Computed values

Crystal, System, Theory, Remark, Result
SiH2Cl2 on a-Al2O3 with 7.2 F per nm², "molecular adsorption, coverage 0.90 nm⁻²", r2SCAN+rVV10, "not checked against measurements; one small patch, and a learned potential made the glass; the surface is metastable, as it has a lower form", adsorption energy (negative if bound) -0.73 eV
atomic O adsorbed on α-cristobalite SiO2(101) with 4.9 Cl per nm², 0.61/nm² coverage, r2SCAN+rVV10, "not checked against measurements; at best metastable, as a reacted form is lower in r2SCAN+rVV10; a bond of the surface opens", adsorption energy (negative if bound) -0.90 eV; adsorption energy (against half a free O2 molecule) 1.93 eV
RuCpEt(CO)2 adsorbed on β-Si3N4(0001) with 6.0 F and 6.0 NH per nm², "molecular adsorption, coverage 0.67 nm⁻²", rev-vdW-DF2//r2SCAN+rVV10, not checked against measurements, adsorption energy (negative if bound) -0.55 eV
"H2O adsorbed on CH3-terminated Si(111), with one CH3 on each top Si atom", "molecular adsorption, coverage 0.87 nm⁻²", RPA+rSE@PBEsol//r2SCAN+rVV10, not checked against measurements, adsorption energy (negative if bound) -0.11 eV
ZrCl4 on 4H-SiC(0001) terminated by one OH group per surface Si atom, "molecular adsorption, coverage 1.02 nm⁻²", r2SCAN+rVV10, not checked against measurements; an idealized termination, adsorption energy (negative if bound) -0.45 eV
butanal adsorbed on amorphous HfO2 with 6.7 OH per nm², "coverage 0.84 per nm², intact", r2SCAN+rVV10, "not checked against measurements; one small patch, and a learned potential made the glass; a bond of the surface opens", adsorption energy (negative if bound) -1.23 eV
"SiH2(NHtBu)2 adsorbed on Mo(110), with half a layer of O in threefold hollows (2×1)", "molecular adsorption, coverage 0.55 nm⁻²", rev-vdW-DF2, "not checked against measurements; at best metastable, as a reacted form is lower in r2SCAN+rVV10", adsorption energy (negative if bound) -1.38 eV
"GaEt3 adsorbed on hydroxylated monoclinic ZrO2(-111), with 4.5 bridging OH per nm²", "molecular adsorption, coverage 0.75 nm⁻²", HSE06-D3//r2SCAN+rVV10, not checked against measurements; a bond of the surface opens, adsorption energy (negative if bound) -1.80 eV
O2 adsorbed on Ru(0001) already carrying 9.8 O adatoms per square nanometre, slab area 1.02 × 10⁻¹⁴ cm² per cell, r2SCAN+rVV10//rev-vdW-DF2, the same calculation in rev-vdW-DF2 missed its lab check on clean surfaces, adsorption energy (negative if bound) -1.37 eV
Sb(SiMe3)3 adsorbed on bare Cu(111), "molecular adsorption, coverage 0.67 nm⁻²", vdW-DF2, the same calculation in r2SCAN+rVV10 missed its lab check, adsorption energy (negative if bound) -1.23 eV
"atomic H adsorbed on Co(0001), with a full layer of H in fcc hollows", 1.19/nm² coverage, vdW-DF2, not checked against measurements, adsorption energy (negative if bound) -1.80 eV; adsorption energy (against half a free H2 molecule) 0.65 eV